Computed values

| formula | symmetry | functional | average Bader volume of Mn [Å³] | average Bader volume of In [Å³] | average Bader volume of Ga [Å³] | average Bader volume of O [Å³] |
|---|---|---|---|---|---|---|
| GaInMnO$_{4}$ | Imma | r2SCAN+U | 9.4 | 11.1 | 9.3 | 13.2 |